{"formula": "ordered Ba0.5Sr1.5S3", "sg": "Imm2", "xc": "WC", "remark": "doubtful: it includes the strain energy of another functional's geometry", "formation energy per atom [eV atom⁻¹]": -1.7}
{"formula": "Y6GaBCPb", "sg": "P4mm", "xc": "PET-OMAD-S (machine-learned potential)", "formation energy per atom [eV atom⁻¹]": -0.5}
{"formula": "Y4P2Se3", "sg": "P-43m", "xc": "PET-MAD-S 1.6 (machine-learned potential)", "formation energy per atom [eV atom⁻¹]": -1.5}
{"formula": "Ga6Se3Te2S", "case": "sheet", "xc": "PBE+D4", "remark": "doubtful: it includes the strain energy of another functional's geometry", "formation energy per atom [eV atom⁻¹]": -0.4}
{"formula": "PtNiSi2", "sg": "Pmn2_1", "xc": "GGA-PBE", "formation energy per atom [eV atom⁻¹]": -0.6}
{"formula": "CoNiCu", "sg": "I4mm", "xc": "GGA-PBEsol", "remark": "doubtful: it includes the strain energy of another functional's geometry", "formation energy per atom [eV atom⁻¹]": 0.1}
{"formula": "Sr4HfZrTi2O12", "sg": "Pmm2", "xc": "r²SCAN", "formation energy per atom [eV atom⁻¹]": -3.5}
{"formula": "ordered Ta0.5Nb0.5Sn2Se6", "case": "sheet", "xc": "GGA-PBEsol", "formation energy per atom [eV atom⁻¹]": -0.4}
{"formula": "Ni2CdO4", "sg": "I4_1/a", "xc": "GGA-PBEsol", "formation energy per atom [eV atom⁻¹]": -0.9}
{"formula": "WMoO6", "sg": "Pmn21", "xc": "DFT-LDA", "remark": "doubtful: it includes the strain energy of another functional's geometry", "formation energy per atom [eV atom⁻¹]": -2.3}
{"formula": "Y3Ag3Pb2Si", "sg": "P-62m", "xc": "PET-MAD-S 1.6 (machine-learned potential)", "formation energy per atom [eV atom⁻¹]": -0.5}
{"formula": "ordered SnS1.25Se0.75", "sg": "R3m", "xc": "rVV10", "remark": "doubtful: it includes the strain energy of another functional's geometry", "formation energy per atom [eV atom⁻¹]": -0.4}
{"formula": "lithium aluminum hydride", "sg": "P-43m", "experimental value": "LiAlH4 (P21/c): formation enthalpy -28.5 kcal/mol (298 K)", "xc": "PET-MAD-S 1.6 (machine-learned potential)", "formation energy per atom [eV atom⁻¹]": -0.1}
{"formula": "AlGaMgO4", "sg": "Imma", "xc": "PBE+D3(BJ)", "remark": "doubtful: it includes the strain energy of another functional's geometry", "formation energy per atom [eV atom⁻¹]": -2.6}
{"formula": "Sn2SiGeSe8", "case": "sheet", "xc": "GGA-PBE", "formation energy per atom [eV atom⁻¹]": -0.3}
{"formula": "Y3SeS2", "sg": "Immm", "xc": "GGA-PBE", "remark": "doubtful: it includes the strain energy of another functional's geometry", "formation energy per atom [eV atom⁻¹]": -2.0}
{"formula": "FeAg3", "sg": "Pm-3m", "xc": "DFT-LDA", "remark": "not the ground state; doubtful: it includes the strain energy of another functional's geometry", "formation energy per atom [eV atom⁻¹]": 0.4}
{"formula": "A-type yttrium oxide", "sg": "P-3m1", "experimental value": "Y2O3 (cubic, Ia-3): formation enthalpy -455.4 kcal/mol (298 K)", "xc": "SevenNet-0 (machine-learned potential)", "formation energy per atom [eV atom⁻¹]": -3.5}
{"formula": "LuAP", "sg": "R3c", "xc": "r²SCAN", "remark": "doubtful: it includes the strain energy of another functional's geometry", "formation energy per atom [eV atom⁻¹]": -3.5}
{"formula": "ordered Na0.25Li0.75NbN2", "sg": "R-3m", "xc": "GGA-PBEsol", "formation energy per atom [eV atom⁻¹]": -1.0}
{"formula": "FeCoB2", "sg": "Pmn2_1", "xc": "DFT-LDA", "remark": "doubtful: it includes the strain energy of another functional's geometry", "formation energy per atom [eV atom⁻¹]": -0.5}
{"formula": "K2PtC2", "sg": "P-3m1", "xc": "TPSS", "remark": "doubtful: it includes the strain energy of another functional's geometry", "formation energy per atom [eV atom⁻¹]": -0.1}
{"formula": "ordered Mg0.5Cd0.5Se0.5S0.5", "sg": "Cm", "xc": "PET-OMAD-S (machine-learned potential)", "formation energy per atom [eV atom⁻¹]": -1.0}
{"formula": "InAl2", "sg": "P-3m1", "xc": "PBE+D3(BJ)", "remark": "doubtful: it includes the strain energy of another functional's geometry", "formation energy per atom [eV atom⁻¹]": 0.2}